First-principles data

| compound | space group | functional | theoretical smallest direct gap [eV] |
|---|---|---|---|
| orthorhombic F2 Te1 Th1 | Pmmn | HSE06 | 2.165 |